{"formula": "RbCaP₃O₉", "sg": "P6̄c2, hexagonal", "xc": "r²SCAN + spin-orbit coupling", "valence-band spin splitting Δ_v [meV]": 3, "CB spin splitting [meV]": 0.00}
{"formula": "SrCaPb₂Cl₈", "sg": "P2/m, monoclinic", "xc": "r²SCAN + spin-orbit coupling", "valence-band spin splitting Δ_v [meV]": 0.00, "k-linear spin-splitting coefficient of the valence band [eV Å]": 0.00, "CB spin splitting [meV]": 0.00, "spin-splitting coefficient α_CB [eV Å]": 0.00}
{"formula": "Ba₂BiInS₅", "sg": "Cmc2₁, orthorhombic", "xc": "r²SCAN + spin-orbit coupling", "valence-band spin splitting Δ_v [meV]": 3, "CB spin splitting [meV]": 35}
{"formula": "Cs4CaCd3Cl12", "sg": "Im-3m", "xc": "r²SCAN + spin-orbit coupling", "valence-band spin splitting Δ_v [meV]": 0.00, "k-linear spin-splitting coefficient of the valence band [eV Å]": 0.00, "CB spin splitting [meV]": 0.00, "spin-splitting coefficient α_CB [eV Å]": 0.00}
{"formula": "FrInO₂", "sg": "I4̄2d, tetragonal", "xc": "r²SCAN + spin-orbit coupling", "valence-band spin splitting Δ_v [meV]": 8, "CB spin splitting [meV]": 0.00}
{"formula": "distrontium zinc disilicate", "sg": "P4̄2₁m, tetragonal", "xc": "r²SCAN + spin-orbit coupling", "valence-band spin splitting Δ_v [meV]": 0.00, "CB spin splitting [meV]": 0.00}
{"formula": "Sr₄AsPBr₂", "sg": "P2/m, monoclinic", "xc": "r²SCAN + spin-orbit coupling", "valence-band spin splitting Δ_v [meV]": 0.00, "k-linear spin-splitting coefficient of the valence band [eV Å]": 0.00, "CB spin splitting [meV]": 0.00, "spin-splitting coefficient α_CB [eV Å]": 0.00}
{"formula": "BaMgHgCl₆", "sg": "P312, trigonal", "xc": "r²SCAN + spin-orbit coupling", "valence-band spin splitting Δ_v [meV]": 11, "CB spin splitting [meV]": 0.00}
{"formula": "C8H14N4OS", "sg": "P-1", "xc": "r²SCAN + spin-orbit coupling", "valence-band spin splitting Δ_v [meV]": 0.00, "k-linear spin-splitting coefficient of the valence band [eV Å]": 0.00, "CB spin splitting [meV]": 0.00, "spin-splitting coefficient α_CB [eV Å]": 0.00}
{"formula": "BaAg2Te2", "sg": "I4/mmm", "xc": "r²SCAN + spin-orbit coupling", "valence-band spin splitting Δ_v [meV]": 0.00, "k-linear spin-splitting coefficient of the valence band [eV Å]": 0.00, "CB spin splitting [meV]": 0.00, "spin-splitting coefficient α_CB [eV Å]": 0.00}
{"formula": "Cs₂AuHCl₆", "sg": "I4/mmm, tetragonal", "xc": "r²SCAN + spin-orbit coupling", "valence-band spin splitting Δ_v [meV]": 0.00, "k-linear spin-splitting coefficient of the valence band [eV Å]": 0.00, "CB spin splitting [meV]": 0.00, "spin-splitting coefficient α_CB [eV Å]": 0.00}
{"formula": "Li2AgScBr6", "sg": "R3", "xc": "r²SCAN + spin-orbit coupling", "valence-band spin splitting Δ_v [meV]": 110, "CB spin splitting [meV]": 0.00}
{"formula": "K7CaLu2B15O30", "sg": "R32", "xc": "r²SCAN + spin-orbit coupling", "valence-band spin splitting Δ_v [meV]": 15, "k-linear spin-splitting coefficient of the valence band [eV Å]": 0.14, "CB spin splitting [meV]": 0.00}
{"formula": "RbYHg₂F₈", "sg": "C2/m, monoclinic", "xc": "r²SCAN + spin-orbit coupling", "valence-band spin splitting Δ_v [meV]": 0.00, "k-linear spin-splitting coefficient of the valence band [eV Å]": 0.00, "CB spin splitting [meV]": 0.00, "spin-splitting coefficient α_CB [eV Å]": 0.00}
{"formula": "Cs₂TlAsBr₆", "sg": "Fm3̄m, cubic", "xc": "r²SCAN + spin-orbit coupling", "valence-band spin splitting Δ_v [meV]": 0.00, "k-linear spin-splitting coefficient of the valence band [eV Å]": 0.00, "conduction-band spin-orbit splitting Δ_SO [eV]": 0.62, "CB spin splitting [meV]": 0.00, "spin-splitting coefficient α_CB [eV Å]": 0.00}
{"formula": "C₁₄H₁₆AlNS₂", "sg": "P1̄, triclinic", "xc": "r²SCAN + spin-orbit coupling", "valence-band spin splitting Δ_v [meV]": 0.00, "k-linear spin-splitting coefficient of the valence band [eV Å]": 0.00, "CB spin splitting [meV]": 0.00, "spin-splitting coefficient α_CB [eV Å]": 0.00}
{"formula": "discandium trisulfide", "sg": "P1̄, triclinic", "xc": "r²SCAN + spin-orbit coupling", "valence-band spin splitting Δ_v [meV]": 0.00, "k-linear spin-splitting coefficient of the valence band [eV Å]": 0.00, "CB spin splitting [meV]": 0.00, "spin-splitting coefficient α_CB [eV Å]": 0.00}
{"formula": "K₂U₇O₂₂", "sg": "Pbam, orthorhombic", "xc": "r²SCAN + spin-orbit coupling", "valence-band spin splitting Δ_v [meV]": 0.00, "k-linear spin-splitting coefficient of the valence band [eV Å]": 0.00, "CB spin splitting [meV]": 0.00, "spin-splitting coefficient α_CB [eV Å]": 0.00}
{"formula": "BaHg2(BO3)2", "sg": "P-1", "xc": "r²SCAN + spin-orbit coupling", "valence-band spin splitting Δ_v [meV]": 0.00, "k-linear spin-splitting coefficient of the valence band [eV Å]": 0.00, "CB spin splitting [meV]": 0.00, "spin-splitting coefficient α_CB [eV Å]": 0.00}
{"formula": "RbGaZrCl6", "sg": "P-31c", "xc": "r²SCAN + spin-orbit coupling", "valence-band spin splitting Δ_v [meV]": 0.00, "k-linear spin-splitting coefficient of the valence band [eV Å]": 0.00, "CB spin splitting [meV]": 0.00, "spin-splitting coefficient α_CB [eV Å]": 0.00}
{"formula": "C₁₄H₁₁Br₂N", "sg": "P2₁, monoclinic", "xc": "r²SCAN + spin-orbit coupling", "valence-band spin splitting Δ_v [meV]": 7, "CB spin splitting [meV]": 0.00}
{"formula": "layered LiRhO₂", "xc": "r²SCAN + spin-orbit coupling", "valence-band spin splitting Δ_v [meV]": 0.00, "k-linear spin-splitting coefficient of the valence band [eV Å]": 0.00, "CB spin splitting [meV]": 0.00, "spin-splitting coefficient α_CB [eV Å]": 0.00}
{"formula": "caesium tetrachloroaurate", "sg": "C2/c, monoclinic", "xc": "r²SCAN + spin-orbit coupling", "valence-band spin splitting Δ_v [meV]": 0.00, "k-linear spin-splitting coefficient of the valence band [eV Å]": 0.00, "CB spin splitting [meV]": 0.00, "spin-splitting coefficient α_CB [eV Å]": 0.00}
{"formula": "Na3ScRh2O6", "sg": "C2/m", "xc": "r²SCAN + spin-orbit coupling", "valence-band spin splitting Δ_v [meV]": 0.00, "k-linear spin-splitting coefficient of the valence band [eV Å]": 0.00, "CB spin splitting [meV]": 0.00, "spin-splitting coefficient α_CB [eV Å]": 0.00}
{"formula": "rhombohedral cesium tribromogermanate", "xc": "r²SCAN + spin-orbit coupling", "valence-band spin splitting Δ_v [meV]": 9, "k-linear spin-splitting coefficient of the valence band [eV Å]": 0.40, "conduction-band spin-orbit splitting Δ_SO [eV]": 0.15, "CB spin splitting [meV]": 0.00, "spin-splitting coefficient α_CB [eV Å]": 0.08}
{"formula": "C₇H₁₂NO₅P", "sg": "P1̄, triclinic", "xc": "r²SCAN + spin-orbit coupling", "valence-band spin splitting Δ_v [meV]": 0.00, "k-linear spin-splitting coefficient of the valence band [eV Å]": 0.00, "CB spin splitting [meV]": 0.00, "spin-splitting coefficient α_CB [eV Å]": 0.00}
{"formula": "BaPbCr₂O₈", "sg": "C2/m, monoclinic", "xc": "r²SCAN + spin-orbit coupling", "valence-band spin splitting Δ_v [meV]": 0.00, "k-linear spin-splitting coefficient of the valence band [eV Å]": 0.00, "CB spin splitting [meV]": 0.00, "spin-splitting coefficient α_CB [eV Å]": 0.00}
{"formula": "Ca₅(BO₃)₃F", "sg": "Cm, monoclinic", "xc": "r²SCAN + spin-orbit coupling", "valence-band spin splitting Δ_v [meV]": 0.00, "CB spin splitting [meV]": 0.00}
{"formula": "BaCdCl4", "sg": "P4/nbm", "xc": "r²SCAN + spin-orbit coupling", "valence-band spin splitting Δ_v [meV]": 0.00, "k-linear spin-splitting coefficient of the valence band [eV Å]": 0.00, "CB spin splitting [meV]": 0.00, "spin-splitting coefficient α_CB [eV Å]": 0.00}
{"formula": "KMoO3F", "sg": "P21/m", "xc": "r²SCAN + spin-orbit coupling", "valence-band spin splitting Δ_v [meV]": 0.00, "k-linear spin-splitting coefficient of the valence band [eV Å]": 0.00, "CB spin splitting [meV]": 0.00, "spin-splitting coefficient α_CB [eV Å]": 0.00}
{"formula": "Ti₂GeO₆", "sg": "P4₂/mnm, tetragonal", "xc": "r²SCAN + spin-orbit coupling", "valence-band spin splitting Δ_v [meV]": 0.00, "k-linear spin-splitting coefficient of the valence band [eV Å]": 0.00, "CB spin splitting [meV]": 0.00, "spin-splitting coefficient α_CB [eV Å]": 0.00}
{"formula": "Ba2ThP2N6", "sg": "R-3m", "xc": "r²SCAN + spin-orbit coupling", "valence-band spin splitting Δ_v [meV]": 0.00, "k-linear spin-splitting coefficient of the valence band [eV Å]": 0.00, "CB spin splitting [meV]": 0.00, "spin-splitting coefficient α_CB [eV Å]": 0.00}